Within DFT-PBEsol, AlCMn2Sc (P4/mmm, tetragonal) (remark: doubtful: the cell and its end members may not have kept one structure) is found to have an energy of mixing from Mn3AlC and Sc3AlC in the Pm-3m structure of 149.8 meV/atom.